First-principles data

* an intermediate of the gas-phase addition CrO2Cl2 + BCl3 → CrO(BCl2O)Cl3, singlet, with both the old and the new bonds: ωB97X-D3(BJ) molar entropy at 298 K and 1 bar referenced to the isolated reactants -163.9 J/(mol K), Hirshfeld charge of the first reactant fragment 0.08 e
* product complex of the gas-phase protolysis WH2Cp2 + CH3SH → WH2(CH3S)Cp + CpH, singlet: ωB97X-D3(BJ) molar entropy at 298 K and 1 bar referenced to the isolated reactants -172.5 J/(mol K), Hirshfeld charge of the first reactant fragment 0.20 e
* reactant complex of the gas-phase protolysis SiF(CH3)2(N(CH3)2) + HF → SiF2(CH3)(N(CH3)2) + CH4, singlet: ωB97X-D3(BJ) molar entropy at 298 K and 1 bar referenced to the isolated reactants -133.9 J/(mol K), length of the additional N-H bond between the two reactants 1.63 Å, Mayer bond order for the additional inter-reactant N-H bond 0.15, Hirshfeld charge of the first reactant fragment 0.16 e
* the product complex of the gas-phase ligand exchange WH(O)2Cl + AlH3 → WH2(O)2 + AlH2Cl, singlet: ωB97X-D3(BJ) molar entropy at 298 K and 1 bar referenced to the isolated reactants -152.2 J/(mol K), length of the additional O-Al bond between the two reactants 1.81 Å, Mayer bond order for the additional inter-reactant O-Al bond 0.79, Hirshfeld charge of the first reactant fragment -0.04 e